Simulation summary

Q: What does r2SCAN give for Cu$_3$Pd$_9$La in C2/m, No. 12?
A: The N(E$_F$) is 0.70 per eV per atom.

Q: What does r2SCAN give for PdRh$_6$Fe in P4/mmm, No. 123?
A: The N(E$_F$) is 1.30 per eV per atom.

Q: What does r2SCAN give for ScHf2Pd4Ge4 in Immm?
A: The N(E$_F$) is 0.45 per eV per atom.

Q: What does r2SCAN give for Cu$_9$Mg$_3$Y$_2$ in C222, No. 21?
A: The N(E$_F$) is 0.47 per eV per atom.

Task: estimate the r2SCAN result for Sc4NiRu2In in R-3m.
Answer: N(E$_F$) 0.39 per eV per atom

Q: What does r2SCAN give for WV$_3$ in Fm$\bar{3}$m, No. 225?
A: The N(E$_F$) is 1.20 per eV per atom.

Task: estimate the r2SCAN result for V12Rh3Ga in Pmmm.
Answer: N(E$_F$) 0.70 per eV per atom

Q: What does r2SCAN give for TcZrSb in I4/mmm, No. 139?
A: The N(E$_F$) is 0.69 per eV per atom.

Task: estimate the r2SCAN result for BaSr2Pt7B2 in R-3m.
Answer: N(E$_F$) 0.21 per eV per atom

Q: What does r2SCAN give for AlGaZrSc in P2/m, No. 10?
A: The N(E$_F$) is 0.56 per eV per atom.

Task: estimate the r2SCAN result for ZnCuCa in Imm2, No. 44.
Answer: N(E$_F$) 0.51 per eV per atom

Q: What does r2SCAN+rVV10 give for NiSe$_2$Br in C2/m, No. 12?
A: The N(E$_F$) is 0.41 per eV per atom.